Calculated properties

At the PBEsol ΔSCF on r2SCAN+rVV10 geometries level, a Ti atom (bonded to 4 I, and to 3 Si and 4 Ni of the surface) of intact adsorbed TiI4 on clean NiSi(010) surface (indexed in Pnma with b as the shortest axis) (coverage = 0.89/nm2) (remark: not checked against measurements; the thin slab distorts; the surface is metastable, as it has a lower form; partly dissociated, with a bond stretched by over 18%; at best metastable, as a reacted form is lower; less sure for a transition metal in a compound) shows a core-level Ti 2p3/2 binding-energy shift (relative to Ti bonded to 4 I in gaseous titanium tetraiodide, after adding the adsorbate-free surface's work function) of -3.64 eV.

According to DD-PBE0 on HSE06 geometries, the F-N pair (Fᵢ–N_O) in baddeleyite (ZrO₂) (charge -1, spin 1/2, on the O site with 3 Zr at a mean 2.09 Å, about C1 symmetry, nucleus: F with 1 N at 2.16 Å, 3 Zr at 2.23 to 2.54 Å and 3 O at 2.36 to 2.47 Å, part of the defect, 2.16 Å from the atom with the most spin) (remark: this charge is never the stable one) has an a_iso(¹⁹F) of 516 MHz, an axial component b of the fluorine-19 hyperfine interaction (A∥ = a_iso + 2b) of 147 MHz and a Voronoi atomic spin population ρ of 0.082 electrons.

According to ωB97X-D3(BJ), the W(NH₂)₃Cl₃ + NH₃ → W(NH₂)₄Cl₂ + HCl protolysis transition state in the gas phase (step 2 of 2 on the singlet surface) has a scissile W–Cl bond distance of 4.16 Å, a Mayer bond order for the tungsten–chlorine bond that undergoes cleavage in the reaction of 0.03, a scissile H–N bond distance of 2.62 Å, a Mayer bond order for the hydrogen–nitrogen bond that undergoes cleavage in the reaction of 0.00, a W–N distance (bond formed in the reaction) of 1.98 Å and a MBO of the W–N bond that forms in the reaction of 1.22.

At the HSE06 level, the O-As pair (O_As–As_Ga) in ZB GaAs (charge 0, spin 1/2, about C3v symmetry, nucleus: As with 3 As at 2.49 Å, part of the defect and with the most spin) (remark: this charge is never the stable one; the cell is far too small for this state) shows a ⁷⁵As nuclear quadrupole coupling constant of -138 MHz, an asymmetry parameter η of 0.00, a Voronoi atomic spin population ρ of 0.072 electrons, a net s-electron spin within the atom's projector augmented-wave sphere of 0.028 electrons, an integrated p spin density inside the atomic PAW sphere of 0.018 electrons and a d-orbital spin population in the atom's PAW sphere of 0.001 electrons.

According to rev-vdW-DF2, Zn on S's site in free-standing monolayer 2H-MoS2 (remark: such values missed their lab check) has a (0/+) level relative to the valence band maximum of 0.28 eV, a (0/+) level's depth below the conduction band minimum of 1.45 eV, an absolute (+1/0) transition level (vacuum level = 0) of -5.88 eV, a (-/0) level relative to the valence band maximum of 1.40 eV, a (-/0) level's depth below the conduction band minimum of 0.33 eV and an absolute (0/-1) transition level (vacuum level = 0) of -4.76 eV.

According to rev-vdW-DF2, the dissociation of Si₃H₈* into SiH₃SiH₂SiH₂* and H* on the Si-terminated Mo₃Si(110) surface precovered with 8.9 Si atoms/nm² (slab area 1.35 × 10⁻¹⁴ cm² per cell) has a silicon-hydrogen distance in the activated complex (bond being broken) of 2.03 Å, a ν_imag of the transition state (magnitude, slab frozen) of 88 1/cm, a net atomic Bader charges summed over the adsorbate in the transition state of -0.14 e and a ZPVE correction to the forward barrier height of -0.04 eV.

At the ωB97M-V/C-PCM//B3LYP-D4 level, the aqueous reaction with reactants H₂O₂ and Si(OH)₂(NHSiH₃)(CH₂SiH₃) and products SiH₃(NH₂) and Si(OH)₂(OOH)(CH₂SiH₃) (undissociated solutes at 1 mol L⁻¹ in pure water, no explicit solvent molecules) (remark: checked against only a few measurements) shows a change in Gibbs energy on reaction at 25 °C of -20.3 kJ/mol.

At the HSE06 level, the vacancy-Al pair (V_O–Al_Hf) in ferroelectric orthorhombic HfO₂ (charge +2, spin 1/2, on the O site with 4 Hf at a mean 2.18 Å, about C1 symmetry, nucleus: O with 1 Al at 1.96 Å and 2 Hf at 2.05 to 2.17 Å, 2.38 Å from the atom with the most spin) (remark: the electron may be partly the host's own) shows a ¹⁷O Fermi contact term of -37.5 MHz, a ¹⁷O anisotropic hfi parameter (A∥ − a)/2 of -30.8 MHz, an eQV_zz/h at the ¹⁷O nucleus of -2.16 MHz, an asymmetry parameter η of 0.52, a Voronoi atomic spin population ρ of 0.183 electrons and a net s-electron spin within the atom's projector augmented-wave sphere of 0.006 electrons.

According to HSE06, the vacancy-Y pair (V_Al–Y_Al) in α-Al₂O₃ (No. 167) (charge 0, spin 1/2, about C1 symmetry, nucleus: Y with 7 O at 2.09 to 2.83 Å, part of the defect, 7.11 Å from the atom with the most spin) (remark: a lower, rearranged state exists; the isotropic part lacks core polarization) has a smallest-magnitude principal value of the ⁸⁹Y hyperfine tensor of -0.01 MHz, an intermediate-magnitude principal value of the ⁸⁹Y hyperfine tensor of 0.01 MHz and a ⁸⁹Y principal hyperfine coupling constant (largest in magnitude) of -0.07 MHz.

According to LAK with a full core hole on r2SCAN geometries, the mean spectrum of 8 random O atoms in amorphous In-Zn mixed oxide with a molar In-to-Zn ratio of 1:5 (non-defective cell, melt-quench realization 6, spectrum broadened by 1 eV, photon energies calibrated using the experimental ZnO peak) (remark: not checked against measurements; a learned potential made the glass) has an O K-edge absorption cross section at the 1st of 2 peaks of 0.85 Mb and a σ_peak (O K-edge, 2nd of 2 peaks) of 0.66 Mb.

At the r2SCAN level, an O atom (bonded to 4 In; 2.74 Å from the defect) at interstitial H (charge -1; as a hydroxyl; nearest metals In at 2.6 Å, In at 2.7 Å, In at 2.7 Å, In at 2.7 Å and In at 2.9 Å) in amorphous In2O3 (remark: such values missed their lab check; a learned potential made the glass; it may ionize in a larger cell; metals trap two of the electrons, and in HSE06 such forms are almost never as stable as charge +1) shows a ¹⁷O QCC (C_Q) of 2.52 MHz and an electric field gradient asymmetry parameter of 0.53.

At the r2SCAN+rVV10 level, the band of the Si-O stretch of OH bonded to Si (mixed with the motion of the slab's own bonds; bend of OH bonded to Si; the 2nd highest in wavenumber of 3 such; 2 modes per cell) at the reacting site after the step O-H* + Si(nPr)(OMe)3 → O-Si(OMe)3* + C3H8 on low-cristobalite SiO₂(101) (single-silanol coverage: 4.9 nm⁻²) (computational cell 1.6 nm² in area) (remark: such values missed their lab check in r2SCAN+rVV10; the product may have lower forms) shows a lowest harmonic frequency in the band of 957 1/cm, a harmonic frequency ω of the band's highest-frequency mode of 971 1/cm, a harmonic wavenumber ν̃ probed by a surface-normal electric field of 957 1/cm and a band position (harmonic, electric vector parallel to the surface) of 965 1/cm.

According to harmonic transition-state theory on r2SCAN+rVV10//rev-vdW-DF2, the dissociation of adsorbed AlH(CH₃)₂ into adsorbed Al(CH₃)₂ and H on CH₃-precovered Al/Co-terminated CoAl(110) (6.6 CH₃/nm²) (slab area 0.91 × 10⁻¹⁴ cm² per cell) (remark: the same calculation in rev-vdW-DF2 missed its lab check on clean surfaces' barriers; the slab's lower magnetic state isn't used) has a decadic logarithm of the reactive sticking coefficient at 300 °C in the absence of blocking by the layer of 0.0.

At the r2SCAN molecular dynamics level, one impact of a neutral 50 eV Ar atom on clean Cu(111) (polar angle of incidence 30°, impact parameters of 0.53 Å and 1.92 Å with respect to two first-layer Cu atoms, surface temperature 0 K, depth counted downward from the top host atom) (remark: one trajectory, not a mean) shows a depth coordinate of the projectile at time 25.3 fs of -0.82 Å, a depth coordinate of the projectile at time 30.3 fs of -0.71 Å, a depth coordinate of the projectile at time 52.9 fs of -1.30 Å, a depth coordinate of the projectile at time 74.1 fs of -2.38 Å, a depth coordinate of the projectile at time 84.5 fs of -2.94 Å and a depth coordinate of the projectile at time 105.2 fs of -4.06 Å.

At the r2SCAN level, Hf-substituted Zn₂SnO₄ (P₄₁₂₂) (3.12% Zn-site substitution, [Hf] = 7.7×10²⁰ cm⁻³) (neutral dopant in a periodic supercell, site coordinated by 6 O, undoped r2SCAN lattice parameters, without SOC) (remark: not checked against measurements) shows an EF relative to the CB edge (undoped host, rigid bands, equal number of added electrons) of 1.380 eV and a DOS at the Fermi level in the rigid-band approximation (undoped host, same electron density) of 2.2e+21 per eV per cm³.

At the r2SCAN+rVV10 level, an O dangling bond (backed by one Si) with added H near the interface of amorphous SiO2 on monolayer MoS2 (0.8 Å into the a-SiO₂ from interface 2) (remark: one site in one model; this method missed its lab check) shows an O-H bond length, charge state 0 of 0.966 Å, a harmonic O-H stretch wavenumber, charge state 0 of 3681 1/cm, an anharmonic ν̃(O–H) stretch, charge state 0 of 3450 1/cm, an O-D stretch frequency in the harmonic approximation, charge state 0 of 2680 1/cm and an anharmonic O-D LVM wavenumber, q = 0 of 2557 1/cm.

At the r2SCAN with a full core hole level, an O atom (neighbours Zn at 1.96 Å (which has 4 O), Zn at 2.01 Å (4 O), Zn at 2.03 Å (4 O), In at 2.14 Å (5 O)) in amorphous In-Zn mixed oxide with a molar In-to-Zn ratio of 1:3 (non-defective cell, melt-quench realization 7, spectrum broadened by 1 eV, photon energies calibrated using the experimental ZnO peak) (remark: not checked against measurements; a learned potential made the glass) shows an O K-edge absorption cross section at the 1st of 3 peaks of 1.24 Mb, a σ_peak (O K-edge, 2nd of 3 peaks) of 0.95 Mb and an O K-edge absorption cross section at the 3rd of 3 peaks of 0.48 Mb.

At the r2SCAN+rVV10 level, the half-OH, half-H terminated Ge(100)-(2×1) surface (one of each per dimer, every OH on the same side of the row) with F in place of 1.6 OH per nm² (periodic surface cell, 1.28 nm² in area) (remark: from a provisional projection) shows an arithmetic mean of the F-Ge ICOHP over added F atoms bonded to 1 Ge of -6.70 eV and a mean ICOBI per F–Ge bond, added F with 1 Ge neighbours of 0.66.

According to HISS, interstitial H in amorphous In-Nb-O with an In/Nb atomic ratio of 5/1 (n = 12 electron-trap sites, EF = E_CBM) (remark: a learned potential made the glass; not checked against measurements; single trapped electrons weren't searched, and may be lower in hybrids) has a fraction of sites with stable charge state +1 of 83 % and a fraction of sites with stable charge state -1 of 17 %.

At the PBEsol on rescaled r2SCAN geometries level, the Ti_Rh + C_i defect complex in cubic Rh (No. 225) (108-site cell, d_pair = 2.19 Å, 4 host neighbors in common, CN(C–Rh) = 5) (remark: not checked against measurements) shows a binding energy (positive for attraction) of -0.038 eV.

According to PBEsol, randomly distributed substitutional F on Si sites in cubic NiSi₂ (No. 225) (12.1 defects per 100 lattice sites, i.e. 18% of the Si sublattice) (remark: the lattice partly rebuilt itself on relaxing; not fully relaxed) has an atomic RMSD from ideal lattice sites of 0.55 Å and a maximum principal strain of any cell against the equal-volume ideal crystal, uncertainty up to 2 percentage points of 2.4 %.

According to r2SCAN, bismuth on the phosphorus sublattice at the In-core 90° Shockley partial dislocation in cubic InP (No. 216) (Burgers vector 1/6⟨112⟩, line along ⟨110⟩, glide plane (111), core structure: glide set, with the double-period reconstruction, one defect per 16.7 Å of line) (remark: not checked against measurements; includes the potential of a charged line, which depends on the cell) has a charge transition level ε(+2/0) at the dislocation core, relative to the bulk VBM of 0.74 eV.

According to HSE06, Ca on Ga's site next to N on O's site in beta-Ga2O3 (C2/m) (charge +3, spin 1/2, on the O site with 3 Ga at a mean 1.91 Å and the Ga site with 6 O at a mean 2.00 Å, about C1 symmetry, nucleus: O with 1 N at 1.36 Å and 2 Ga at 2.02 to 2.15 Å, 1.36 Å from the atom with the most spin) (remark: the sign means little, as η is near 1) has an eQV_zz/h at the ¹⁷O nucleus of -12.1 MHz and an asymmetry parameter η of 0.91.

At the r2SCAN level, an In atom (bonded to 5 O and 1 H; to 5 O without the defect; 2.02 Å from the defect) at two interstitial H from a split H2 (charge 0; as one H on metal and a hydroxyl; the metals nearest to either H are In at 1.9 Å, In at 2.0 Å, In at 2.5 Å, In at 2.6 Å and In at 2.7 Å) in amorphous In-Ga-Zn oxide (In:Ga:Zn = 10:1:1) (remark: not checked against measurements; a learned potential made the glass; with the core hole its sign may differ) shows an initial-state indium 1s core-electron binding energy minus its mean value in the film without defects of -0.01 eV and an initial-state In 1s core-level shift (CLS) from the same atom's binding energy in the pristine structure of 0.02 eV.

At the HSE06 on r2SCAN geometries level, an In atom (bonded to 5 O at 2.10 to 2.37 Å) in amorphous In-Zn mixed oxide with a molar In-to-Zn ratio of 5:1 (undefected host, quenched structure no. 6) (remark: such values missed their lab check, which had only other elements; a learned potential made the glass) shows a ¹¹⁵In NMR quadrupolar coupling parameter C_Q of 296 MHz.

At the HSE06 on r2SCAN+rVV10 geometries level, 2H-MoS2 (P63/mmc) with W on 4.17% of the Mo sites (7.7×10²⁰ cm⁻³) (bulk layered crystal, periodic array of neutral dopants, at the undoped r2SCAN+rVV10 lattice, no spin-orbit coupling) (remark: this method missed its lab check) shows a theoretical change in Eg with doping (host-like valence edge to host-like conduction edge) of 0.001 eV.

According to rev-vdW-DF2, SiHCl2 adsorbed on Si-terminated MnP-type RhSi(011) (axes b < a < c) precovered with 10.1 F per nm² (1.58 nm² cell) (remark: the surface itself rearranges; the layer rearranges into a lower form than its reference; the layer has a lower arrangement that the search missed; may include a further rebuilding of the surface) has a minimum adsorbate–surface Si–Rh distance of 2.28 Å, a minimum adsorbate–surface H–Rh distance of 1.66 Å, a minimum adsorbate–surface Cl–Rh distance of 2.63 Å, a r_max(Cl–Si), adsorbate-internal bonds of 2.15 Å and an intra-adsorbate Si–H bond length of 1.74 Å.

According to optB88-vdW on rev-vdW-DF2 geometries, an ordered monolayer of the carboxylic acid C12H24O2 (R-COOH → RCOO* + ½ H2, R = undecyl) on clean Ir(111) (remark: not checked against measurements; a thicker slab probably binds a little more strongly; a small difference, which magnifies errors) has a ΔE per added molecule (3.93 → 4.49 molecules/nm², ΔE < 0 favorable) of -2.6 eV and a ΔE per added molecule (4.49 → 5.24 molecules/nm², ΔE < 0 favorable) of -1.4 eV.

At the r2SCAN+rVV10 level, the reaction NH3(g) → NH2* + H* (dissociative adsorption; NH2 goes to the Ge atom and H to the Sn atom) at the two atoms of one dimer (bare Ge and bare Sn) on 2×1-reconstructed Ge(001), otherwise H-terminated (slab model with a 2.56 nm² lateral cell) shows a length of the newly formed N-Ge bond in the product of 1.86 Å and a length of the newly formed H-Sn bond in the product of 1.72 Å.

At the harmonic transition-state theory on optB88-vdW//rev-vdW-DF2 level, AlH₂F* → AlHF* + H* on the Al-terminated Ni₂Al₃(101̄1) surface (remark: the same calculation in rev-vdW-DF2 missed its lab check on barriers) shows a 200 °C forward rate constant, log10(k/s⁻¹) of 8.9, a 300 °C forward rate constant, log10(k/s⁻¹) of 9.6, a 400 °C forward rate constant, log10(k/s⁻¹) of 10.1, a log₁₀(k_−1/s⁻¹), reverse step, per site with θ = 1 for each reacting adsorbate, T = 300 °C of 10.0 and a log10 of the reactive sticking coefficient at 300 °C of 0.0.

According to rev-vdW-DF2, CH₂CHCH₂* → CH₂CHCH* + H* on Co/Si-terminated CoSi₂(110) (remark: this method missed its lab check) has an ETS − EIS, with the adsorbed reactant as initial state of 0.66 eV.

According to HSE06-D3(BJ) on r2SCAN+rVV10 geometries, a bilayer of α-In2Se3-type Al2Te3 (fourfold side down) in AbBcA BcCaB stacking (stacking listed bottom to top, anions in uppercase) (remark: not checked against measurements; rough, as the gap is nearly or fully closed) has a change in electrostatic potential from the bottom vacuum to the top vacuum of -2842.8 mV.